Within DFT-PBEsol, trigonal K3Cl2I (P-3m1, no. 164) is found to have a formation energy per atom of -1.86 eV/atom. trigonal ordered BeHg0.5Zn0.5Te2 (P3m1, no. 156) was studied in r²SCAN+SOC (remark: doubtful: it includes the strain energy of another functional's geometry), where its formation energy per atom equals -0.35 eV/atom. rhombohedral ordered Pd4Ga3Sn0.5Ge0.5 (R3, no. 146) was studied in DFT (r2SCAN), where its formation energy per atom equals -0.59 eV/atom. monoclinic Sn6Pb6S8Te3Se (Cm, no. 8) was studied in MS-B86bl (remark: doubtful: it includes the strain energy of another functional's geometry), where its formation energy per atom equals -0.33 eV/atom. filled beta-Mn-type Pd2Mo3N was studied in optB88-vdW (remark: doubtful: it includes the strain energy of another functional's geometry), where its formation energy per atom equals -0.28 eV/atom. cubic ZnIrBa2O6 (Fm-3m, no. 225) was studied in DFT-PBEsol (remark: not the ground state), where its formation energy per atom equals -1.85 eV/atom. hexagonal Pb3PdNi2Lu3 (P-62m, no. 189) was studied in DFT (r2SCAN), where its formation energy per atom equals -0.52 eV/atom. orthorhombic Cu6Ni2Ru3Co3 (Amm2, no. 38) was studied in N12 (remark: doubtful: it includes the strain energy of another functional's geometry), where its formation energy per atom equals 0.15 eV/atom. Within DFT (r2SCAN), trigonal NiCo2Si3 (P-3m1, no. 164) is found to have a formation energy per atom of -0.28 eV/atom. vacancy-ordered double perovskite SnRb2Br6 (Fm-3m, no. 225) was studied in DFT-PBEsol, where its formation energy per atom equals -1.36 eV/atom. Within DFT (r2SCAN), tetragonal Cu3Au5 (P4/mmm, no. 123) is found to have a formation energy per atom of -0.05 eV/atom. Ti2CrSi2 (P4/mbm) was studied in hybrid DFT (HSE06), where its formation energy per atom equals -0.48 eV/atom.